First-principles data

Within DFT (PBEsol), the (010) face of TaW3 (space group Immm, No. 71) (4.5 Å thick film) is found to have a N(E) within ~0.2 eV of EF of 1.202 states/eV per atom.
The (001) face of ordered InP0.2As0.8 (space group I4/mmm, No. 139) (14.0 Å thick film) was studied in DFT (r2SCAN), where its N(E) within ~0.2 eV of EF equals 0.518 states/eV per atom.
Within DFT (PBEsol), the (100) surface of Zr3TiN4 (space group I4/mmm) (9.0 Å film) is found to have a N(E) within ~0.2 eV of EF of 0.471 states/eV per atom.
The (11-20) face of Co3NiCu2 (space group P-6m2, No. 187) (7.4 Å thick film) was studied in hybrid DFT (HSE06) (remark: doubtful: the cells may be in different spin or electronic states, so their differences needn't come from the stated change), where its N(E) within ~0.2 eV of EF equals 0.247 states/eV per atom and its spin polarisation near the Fermi level equals 7.95 %.
Within DFT (r2SCAN), NiZrP2 (space group P4/nmm) is found to have a N(E) within ~0.2 eV of EF of 0.388 states/eV per atom.
HfZr2CN2 (space group I4/mmm) was studied in r²SCAN+D3(BJ), where its N(E) within ~0.2 eV of EF equals 0.250 states/eV per atom.
Within optB86b-vdW, Au3Ag4 (space group C2/m, No. 12) is found to have a N(E) within ~0.2 eV of EF of 0.271 states/eV per atom.
The (100) surface of CaRh2Al2 (space group P4/mbm) (11.1 Å film) was studied in hybrid DFT (HSE06), where its N(E) within ~0.2 eV of EF equals 0.278 states/eV per atom.
Nb2SC MAX phase was studied in AM05, where its N(E) within ~0.2 eV of EF equals 0.446 states/eV per atom.
The (001) face of ScIrO4 (space group P21/c, No. 14) (10.5 Å thick film) was studied in DFT (r2SCAN), where its N(E) within ~0.2 eV of EF equals 0.574 states/eV per atom.
The (100) surface of LaCoBN (space group P4/nmm) (5.5 Å film) was studied in DFT (r2SCAN), where its N(E) within ~0.2 eV of EF equals 0.340 states/eV per atom.
HfPdNiAl (space group P-3m1) was studied in DFT (r2SCAN), where its N(E) within ~0.2 eV of EF equals 0.513 states/eV per atom.
A thin film exposing the (0001) face of Ca2Mg4Zn (about 15 Å thick, orientation given in the ordered crystal's axes, with cadmium in place of the outermost magnesium) was studied in MS0, where its N(E) within ~0.2 eV of EF equals 0.619 states/eV per atom.
Within HSE06+D3(BJ), a sheet of BiTeSe4 (space group P2/m) (4 layers) is found to have a N(E) within ~0.2 eV of EF of 0.452 states/eV per atom.
Within DFT (PBEsol), a (100) film of TiMo2Al2 (about 10 Å thick (on the ordered crystal's own axes), with Co for the outermost Al) is found to have a N(E) within ~0.2 eV of EF of 1.008 states/eV per atom, a spin polarisation near the Fermi level of -11.99 % and a largest on-site spin moment of 1.189 μ_B.
Within WC, the (100) face of LaCo2B2 (space group I4/mmm, No. 139) (7.1 Å thick film) is found to have a N(E) within ~0.2 eV of EF of 0.802 states/eV per atom.
A thin film exposing the (11-20) face of PdAuCuSn2 (about 9 Å thick, orientation given in the ordered crystal's axes, with bismuth in place of the outermost tin) was studied in hybrid DFT (HSE06), where its N(E) within ~0.2 eV of EF equals 0.274 states/eV per atom.
The (001) face of Au2Ag3 (space group C2/m, No. 12) (13.6 Å thick film) was studied in MS1, where its N(E) within ~0.2 eV of EF equals 0.265 states/eV per atom.
The (100) surface of TiPt5 (space group Cmmm) (5.8 Å film) was studied in HISS, where its N(E) within ~0.2 eV of EF equals 0.402 states/eV per atom.
The (110) face of Ti3MoSi4 (space group Cmc21, No. 36) (11.7 Å thick film) was studied in BLYP, where its N(E) within ~0.2 eV of EF equals 0.700 states/eV per atom.
MgPtIn (space group F-43m, No. 216) was studied in mBEEF, where its N(E) within ~0.2 eV of EF equals 0.437 states/eV per atom and its average Fermi velocity equals 9.085 10⁵ m/s.
Within DFT (r2SCAN), a nanosheet of VSe2 (space group P63/mmc, No. 194) (4 monolayers) is found to have a N(E) within ~0.2 eV of EF of 0.348 states/eV per atom, a spin polarisation near the Fermi level of 61.40 % and a largest on-site spin moment of 1.269 μ_B.
Within DFT (PBEsol), the (11-20) surface of SrNiAl2 (space group R3m) (6.3 Å film) is found to have a N(E) within ~0.2 eV of EF of 0.805 states/eV per atom.
Within DFT (PBEsol), the (110) face of WAs (space group I41md, No. 109) (4.7 Å thick film) is found to have a N(E) within ~0.2 eV of EF of 0.594 states/eV per atom.
The (110) surface of TiRuPtAl (space group P4mm) (11.1 Å film) was studied in DFT (r2SCAN), where its N(E) within ~0.2 eV of EF equals 0.360 states/eV per atom.
ScTa4Fe5 (space group P4/mmm, No. 123) was studied in WC, where its N(E) within ~0.2 eV of EF equals 0.702 states/eV per atom, its spin polarisation near the Fermi level equals 67.83 % and its largest on-site spin moment equals 1.177 μ_B.
Within hybrid DFT (HSE06), the (110) surface of Mg2AuAg (space group Fm-3m) (13.8 Å film) is found to have a N(E) within ~0.2 eV of EF of 0.301 states/eV per atom.
Ta2Pd (space group P4/nmm, No. 129) was studied in MS1, where its N(E) within ~0.2 eV of EF equals 0.798 states/eV per atom.
The (101) face of CaIr2Zn4 (space group I4/mmm, No. 139) (12.3 Å thick film) was studied in r²SCAN+SOC, where its N(E) within ~0.2 eV of EF equals 0.549 states/eV per atom.
IrPt2B2 (space group C2/m, No. 12) was studied in optB86b-vdW, where its N(E) within ~0.2 eV of EF equals 0.310 states/eV per atom.
The (001) face of Hf2V2C3 (space group C2/m, No. 12) (10.0 Å thick film) was studied in DFT (r2SCAN), where its N(E) within ~0.2 eV of EF equals 0.450 states/eV per atom, its spin polarisation near the Fermi level equals 37.55 % and its largest on-site spin moment equals 1.196 μ_B.
Within DFT (PBEsol), the (11-20) face of ordered Zr0.5Ti0.5B2 (space group P6/mmm, No. 191) (6.2 Å thick film) is found to have a N(E) within ~0.2 eV of EF of 0.441 states/eV per atom.